According to rev-vdW-DF2, H loss from adsorbed HCOOH to give HCOO* and H* on Ir(111) after preadsorption of 1.9 C5H5 per nm² (1.61 nm² cell) (remark: this method missed its lab check on clean surfaces' barriers; the layer has a lower arrangement that the search missed; any barrier to entering the layer is left out) has a transition-state energy relative to the gas-phase reactant of -0.44 eV.
At the r2SCAN+rVV10//rev-vdW-DF2 level, the reaction Ni(CH2CHCH2)(Cp)* → Ni(CH2CHCH2)* + (Cp)* on Ni/Si-terminated NiSi(111) precovered with 2.6 N(CH3)2 per nm² (1.16 nm² cell) (remark: the same calculation in rev-vdW-DF2 missed its lab check on clean surfaces' barriers; the barrier may be too high, as the path starts above the reactants' lowest state; the layer rearranges into a higher form than its reference, and a lower one may exist; any barrier to entering the layer is left out) shows a transition-state energy relative to the gas-phase reactant of -0.56 eV.
According to rev-vdW-DF2, the reaction Rh(CH2CHCH2)3* → Rh(CH2CHCH2)2(CH2CHCH)* + H* on Rh(211) precovered with 7.3 CO per nm² (1.78 nm² cell) (remark: this method missed its lab check on clean surfaces' barriers; the barrier may be too high, as the path starts above the reactants' lowest state; any barrier to entering the layer is left out) has a transition-state energy relative to the gas-phase reactant of -1.69 eV.
According to rev-vdW-DF2, the reaction Ru(C6H6)(chd)* → Ru(chd)* + C6H6* on Ru(10-15) precovered with 5.9 CO per nm² (1.69 nm² cell, chd: 1,3-cyclohexadiene) (remark: this method missed its lab check on clean surfaces' barriers; the barrier may be too high, as the path starts above the reactants' lowest state; any barrier to entering the layer is left out) has a transition-state energy relative to the gas-phase reactant of -3.38 eV.
At the rev-vdW-DF2 level, the reaction SiI3OCH(CH3)2* → CH3CH(CH3)O* + SiI3* on Si/Ti-terminated C54-TiSi2(131) (axes a < b < c) (remark: this method missed its lab check; it probably has a faster way to split) shows a transition-state energy relative to the gas-phase reactant of -2.46 eV.
At the rev-vdW-DF2 level, the reaction (CH3)3CNH2* → CH3C(CH2)(CH3)NH2* + H* on Mo(110) precovered with 2.3 acac per nm² (1.75 nm² cell, acac: acetylacetonate) (remark: this method missed its lab check on clean surfaces' barriers; the layer has a lower arrangement that the search missed; any barrier to entering the layer is left out) shows a transition-state energy relative to the gas-phase reactant of -0.17 eV.
According to r2SCAN+rVV10//rev-vdW-DF2, the reaction Co(tmeda)Cl2* → Co(tmeda)Cl* + Cl* on Si-terminated CoSi2(111) precovered with 5.4 CH3 per nm² (1.49 nm² cell, tmeda: tetramethylethylenediamine) (remark: the same calculation in rev-vdW-DF2 missed its lab check on clean surfaces' barriers; the surface itself rearranges; the barrier may be too low, as DFT didn't follow the whole path; any barrier to entering the layer is left out) has a transition-state energy relative to the gas-phase reactant of -1.69 eV.
According to r2SCAN+rVV10//rev-vdW-DF2, the reaction Ru(dmbd)(CO)3* → Ru(CO)3* + dmbd* on Al-terminated RuAl(100) precovered with 1.9 CH3CH(CH2)CH3 per nm² (1.61 nm² cell, dmbd: 2,3-dimethylbutadiene) (remark: the same calculation in rev-vdW-DF2 missed its lab check on clean surfaces' barriers; any barrier to entering the layer is left out; DFT didn't follow the whole path) has a transition-state energy relative to the gas-phase reactant of -1.00 eV.